formula; symmetry; method; result
Y₃PbS₄; Pm3̄m, #221; PBEsol; "density 5.771 g/cm³; mean distance to the nearest neighbour 2.788 Å; lattice constant a 5.575 Å; mean distance from Y to its 6 nearest neighbours 2.788 Å; mean distance from Pb to its 6 nearest neighbours 2.788 Å"
TiMoGe₄; P4/mmm, #123; PBEsol; "density 7.915 g/cm³; mean distance to the nearest neighbour 2.705 Å; lattice constant a 3.297 Å; lattice constant c 8.383 Å; mean distance from the Ti site to its 10 nearest neighbours 2.743 Å"